Calculated properties

binary-encounter-Bethe (BEB) theory on G0W0 levels//ωB97X-D3(BJ) gives gaseous SiMe(OMe)3 (name: trimethoxy(methyl)silane) (remark: not checked against measurements) a peak position of the electron-impact ionization cross section of 80 eV.
RPBE//rev-vdW-DF2 predicts that the reaction SiHF2* → SiHF* + F* on Co/Si-terminated CoSi2(110) has a forward activation barrier from the adsorbed reactant of 0.73 eV.